At the r2SCAN+rVV10 level, the reaction Ru(tmm)(CO)3 → Ru(tmm)(CO)2* + CO* (Ru(tmm)(CO)3 = tricarbonyl(trimethylenemethane)ruthenium) at a full inhibitor layer of 1,2,4-triazole (bound by triazole → C2H2N3* + ½ H2; 5.6 per nm²), less one molecule per cell, on bare TiN(100) surface (slab cell with a surface area of 1.78 nm²) (remark: an unconfirmed saddle; its electronic state is in doubt) shows a Bader charge on the reacting Ti atom in the transition state of 1.93 e, a Bader charge on the reacting Ru atom in the transition state of 0.87 e and a Bader charge on the reacting C atom in the transition state of 1.06 e.